Calculated properties

[r2SCAN meta-GGA] Hg1 S1 Se3 Zn3 (space group Cm), (010) surface plane, t_film = 4.0 Å: electron affinity = 3.6 eV
[HISS] SnSiGe2 (space group Pmc21), (010) surface, 14.2 Å film, hydrogen-capped: electron affinity = 3.6 eV
[HSE06 hybrid DFT] O1 Sn1 (space group P212121), (010) surface plane, t_film = 5.4 Å: electron affinity = 2.8 eV; vs expt.: O1 Sn1 (P4/nmm): electron affinity 3.8 eV (printed film about 4 nm thick, UPS)
[HSE06 hybrid DFT] La2PdO2 (space group I4/mmm), (100) surface, 3.9 Å film: electron affinity = 2.1 eV
[DFT (PBEsol)] Mg2CdTe3 (space group Cc), (010) surface, 13.7 Å film: electron affinity = 3.7 eV
[DFT-LDA] Pb4Se3Te (space group Imm2), (100) surface, 12.4 Å film: electron affinity = 4.0 eV
[HSE06+D3(BJ)] Ga1 In1 O4 Zn1 (space group R3m), (11-20) surface plane, t_film = 5.0 Å: electron affinity = 4.2 eV
[vdW-DF2] Cd1 Mg1 Te4 Zn2 (space group P3m1), (11-20) surface plane, t_film = 8.8 Å: electron affinity = 4.0 eV